First-principles data

monoclinic hafnium oxide (P2_1/c), vanadium incorporated on the Hf sublattice, charge +2, spin 1/2, about C1 symmetry, nucleus: Hf with 7 O at 2.01 to 2.29 Å, 2.14 Å from the atom with the most spin / HSE06 (remark: hardly checked against measurements for such a metal; a lower, rearranged state exists; the isotropic part lacks core polarization) / principal ¹⁷⁷Hf hyperfine value (smallest in size) -16.9 MHz / principal ¹⁷⁷Hf hyperfine value (middle in size) -17.9 MHz / principal ¹⁷⁷Hf hyperfine value (largest in size) -19.6 MHz